Simulation summary

r²SCAN-D4/SMD//B3LYP-D4 gives the aqueous cleavage of the Si-N bond of Si(NH2)2F-NHSiH3 (a cluster model of silicon nitride) by OH⁻ (4 further explicit waters, etchant at 1 mol/L, associative path) (remark: this method missed its lab check; ωB97M-V's Si-N barriers are far below those from measured etch rates) a Gibbs energy barrier at 25 °C (largest rise from the reactants or any minimum reached first) of 47.4 kJ/mol and a log10 of the Eyring rate per bond in s⁻¹ (25 °C, 1 mol/L of etchant) of 4.5.
ωB97M-V/SMD//B3LYP-D4 gives water attack with Si–N bond rupture, facilitated by H3PO4 in aqueous solution, on Si(OH)-NH at a corner of the Si4(NH)6 cage (a silicon nitride cluster with H on all other corners) (3 further explicit waters, etchant at 1 mol/L, an alternative to the lowest path found, associative path) (remark: this method missed its lab check; ωB97M-V's Si-N barriers are far below those from measured etch rates) a Gibbs energy barrier at 25 °C (largest rise from the reactants or any minimum reached first) of 29.5 kJ/mol.
ωB97M-V/SMD//B3LYP-D4 predicts that the aqueous cleavage of the Si-O bond of SiF2-O in the ring SiF2O(SiH2O)3 (a cluster model of SiO2) by water (helped by H3PO4) (3 further explicit waters, etchant at 1 mol/L, associative path) (remark: this method missed its lab check) has a Gibbs energy barrier at 25 °C (largest rise from the reactants or any minimum reached first) of 53.4 kJ/mol, a log10 of the Eyring rate per bond in s⁻¹ (25 °C, 1 mol/L of etchant) of 3.4 and a log10 of the second-order Eyring rate constant per bond in L mol⁻¹ s⁻¹ (25 °C, dilute limit) of 3.4.
LC-ωPBE-D3(BJ)/SMD//B3LYP-D4 predicts that the aqueous cleavage of the Si-O bond of SiF3-OSi(OSiH3)3 (a cluster model of SiO2) by acid hydrolysis with H3O⁺ (3 further explicit waters, etchant at 1 mol/L, associative path) (remark: this method missed its lab check; probably too high, as the hydronium must stay beside the bond) has a Gibbs energy barrier at 25 °C (largest rise from the reactants or any minimum reached first) of 67.0 kJ/mol and a log10 of the Eyring rate per bond in s⁻¹ (25 °C, 1 mol/L of etchant) of 1.1.
LC-ωPBE-D3(BJ)/SMD//B3LYP-D4 gives the aqueous-phase attack of the NH2O⁻ ion that cleaves the Si–N bond of Si(NHSiH3)2F-NHSiH3 (a cluster representing silicon nitride) (3 further explicit waters, etchant at 1 mol/L, associative path) (remark: this method missed its lab check; ωB97M-V's Si-N barriers are far below those from measured etch rates) a Gibbs energy barrier at 25 °C (largest rise from the reactants or any minimum reached first) of 64.6 kJ/mol and a log10 of the Eyring rate per bond in s⁻¹ (25 °C, 1 mol/L of etchant) of 1.5.
LC-ωPBE-D3(BJ)/SMD//B3LYP-D4 gives Sn–N bond breaking by acid (H3O⁺) hydrolysis at an oxidized tin nitride surface in water (cluster model: Sn(OH)3-NHSn(OH)3) (3 further explicit waters, etchant at 1 mol/L, hydrolysis) (remark: this method missed its lab check; rough, as its top isn't a saddle; the metal has fewer neighbors than in many solids, so may react far more easily than its film; the metal may hold too few waters; ωB97M-V's barriers on metals are below measured ones; forms with a further bridge, which can be much lower, were left out) a Gibbs energy barrier at 25 °C (largest rise from the reactants or any minimum reached first) of 54.6 kJ/mol and a log10 of the Eyring rate per bond in s⁻¹ (25 °C, 1 mol/L of etchant) of 3.2.
LC-ωPBE-D3(BJ)/SMD//B3LYP-D4 gives the aqueous cleavage of the Si-F bond of Si(SiH3)3-F (a cluster model of silicon after a halogen's etch) by water (3 further explicit waters, in pure water, associative path) (remark: this method missed its lab check) a Gibbs energy barrier at 25 °C (largest rise from the reactants or any minimum reached first) of 75.4 kJ/mol and a log10 of the Eyring rate per bond in s⁻¹ (25 °C, in pure water) of -0.4.
ωB97M-V/C-PCM//B3LYP-D4 predicts that hydrolytic Si–O scission aided by H3PO4(aq) in the Si(CH3)2(OH)-OSiH3 cluster representing a low-k SiCOH dielectric (3 further explicit waters, etchant at 1 mol/L, associative path) (remark: this method missed its lab check) has a Gibbs energy barrier at 25 °C (largest rise from the reactants or any minimum reached first) of 107.0 kJ/mol and a log10 of the Eyring rate per bond in s⁻¹ (25 °C, 1 mol/L of etchant) of -5.9.